MgBa₂PoO₆ (Fm3̄m) by r²SCAN -> number of electrons in occupied 5p states per Ba atom 5.9, mean energy of the filled barium 5p states measured from the valence band edge -10.27 eV, number of electrons in occupied 6p states per Po atom 1.3, mean energy of the filled polonium 6p states measured from the valence band edge -4.56 eV, number of electrons in occupied 2p states per O atom 5.2, mean energy of the filled oxygen 2p states measured from the valence band edge -1.66 eV
NiTeF₆ (R3̄) by r2SCAN+U -> number of electrons in occupied 3d states per Ni atom 8.1, mean energy of the filled nickel 3d states measured from the valence band edge -2.59 eV, number of electrons in occupied 5s states per Te atom 1.8, mean energy of the filled tellurium 5s states measured from the valence band edge -8.07 eV, number of electrons in occupied 5p states per Te atom 1.3, mean energy of the filled tellurium 5p states measured from the valence band edge -6.37 eV
IrY₈Ge₃Te₄ (R3̄m) by r2SCAN+rVV10 -> number of electrons in occupied 4p states per Ge atom 3.3, occupied Ge 4p band center relative to the Fermi level -1.59 eV, number of electrons in occupied 5s states per Te atom 1.7, occupied Te 5s band center relative to the Fermi level -11.93 eV, number of electrons in occupied 5p states per Te atom 4.6, occupied Te 5p band center relative to the Fermi level -3.55 eV
Fe₂CdAsO₄ (C2/c) by r2SCAN+U -> number of electrons in occupied 4d states per Cd atom 9.9, mean energy of the filled cadmium 4d states measured from the valence band edge -9.13 eV, number of electrons in occupied 3d states per Fe atom 6.2, mean energy of the filled iron 3d states measured from the valence band edge -4.34 eV, number of electrons in occupied 4s states per As atom 1.8, mean energy of the filled arsenic 4s states measured from the valence band edge -9.63 eV
V₂YTlO₈ (I4̄m2) by r²SCAN -> number of electrons in occupied 6s states per Tl atom 0.7, mean energy of the filled thallium 6s states measured from the valence band edge -5.63 eV, number of electrons in occupied 6p states per Tl atom 0.6, mean energy of the filled thallium 6p states measured from the valence band edge -3.43 eV, number of electrons in occupied 4d states per Y atom 1.1, mean energy of the filled yttrium 4d states measured from the valence band edge -2.56 eV
HgLiRbF₆ (P312) by r²SCAN -> number of electrons in occupied 4p states per Rb atom 6.0, mean energy of the filled rubidium 4p states measured from the valence band edge -6.85 eV, number of electrons in occupied 5d states per Hg atom 9.3, mean energy of the filled mercury 5d states measured from the valence band edge -5.43 eV, number of electrons in occupied 2p states per F atom 5.6, mean energy of the filled fluorine 2p states measured from the valence band edge -1.76 eV
GdNO₅H₂ (P2₁) by r2SCAN+rVV10 -> number of electrons in occupied 5d states per Gd atom 1.1, mean energy of the filled gadolinium 5d states measured from the valence band edge -2.70 eV, number of electrons in occupied 4f states per Gd atom 7.1, mean energy of the filled gadolinium 4f states measured from the valence band edge -1.95 eV, number of electrons in occupied 2p states per N atom 1.8, mean energy of the filled nitrogen 2p states measured from the valence band edge -7.66 eV
Ti₄C₂SbSe (P6̄m2) by r²SCAN -> number of electrons in occupied 3d states per Ti atom 2.9, occupied Ti 3d band center relative to the Fermi level -2.79 eV, number of electrons in occupied 2p states per C atom 3.4, occupied C 2p band center relative to the Fermi level -3.61 eV, number of electrons in occupied 5s states per Sb atom 1.6, occupied Sb 5s band center relative to the Fermi level -10.09 eV
Ag₆BrF₇ (R3) by r²SCAN -> number of electrons in occupied 4d states per Ag atom 9.7, mean energy of the filled silver 4d states measured from the valence band edge -1.89 eV, number of electrons in occupied 4p states per Br atom 5.2, mean energy of the filled bromine 4p states measured from the valence band edge -3.93 eV, number of electrons in occupied 2p states per F atom 5.7, mean energy of the filled fluorine 2p states measured from the valence band edge -3.57 eV
AlGaPdRu (Pmmm) by r²SCAN -> number of electrons in occupied 4p states per Ga atom 2.1, occupied Ga 4p band center relative to the Fermi level -4.71 eV, number of electrons in occupied 3p states per Al atom 2.0, occupied Al 3p band center relative to the Fermi level -4.75 eV
CdPb₅Te₆ (C2/m) by r2SCAN+rVV10 -> number of electrons in occupied 6s states per Pb atom 1.9, mean energy of the filled lead 6s states measured from the valence band edge -7.62 eV, number of electrons in occupied 6p states per Pb atom 1.8, number of electrons in occupied 4d states per Cd atom 10, mean energy of the filled cadmium 4d states measured from the valence band edge -8.71 eV, number of electrons in occupied 5s states per Te atom 1.8
NpS₂I₂ (C2/m) by r2SCAN+rVV10 -> number of electrons in occupied 6d states per Np atom 2.3, number of electrons in occupied 5f states per Np atom 4.0, mean energy of the filled neptunium 5f states measured from the valence band edge -0.77 eV, number of electrons in occupied 3p states per S atom 4.1, mean energy of the filled sulfur 3p states measured from the valence band edge -2.97 eV, number of electrons in occupied 5p states per I atom 5.2
RuNiMnSi (F4̄3m) by r²SCAN -> number of electrons in occupied 3d states per Mn atom 5.6, occupied Mn 3d band center relative to the Fermi level -3.14 eV, number of electrons in occupied 3d states per Ni atom 8.8, occupied Ni 3d band center relative to the Fermi level -3.17 eV, number of electrons in occupied 4d states per Ru atom 7.6, occupied Ru 4d band center relative to the Fermi level -3.29 eV
Al₄Pd₃La₂Ge (P4̄m2) by r²SCAN -> number of electrons in occupied 3p states per Al atom 2.0, occupied Al 3p band center relative to the Fermi level -2.76 eV, number of electrons in occupied 4s states per Ge atom 1.3, occupied Ge 4s band center relative to the Fermi level -8.89 eV, number of electrons in occupied 4p states per Ge atom 2.9, occupied Ge 4p band center relative to the Fermi level -3.55 eV
CuSnOS (P4/nmm) by r2SCAN+rVV10 -> number of electrons in occupied 2p states per O atom 5.0, occupied O 2p band center relative to the Fermi level -4.46 eV, number of electrons in occupied 3p states per S atom 4.8, occupied S 3p band center relative to the Fermi level -3.19 eV
Ra₂CmMoO₆ (I4/mmm) by r2SCAN+U -> number of electrons in occupied 2p states per O atom 5.0, mean energy of the filled oxygen 2p states measured from the valence band edge -3.62 eV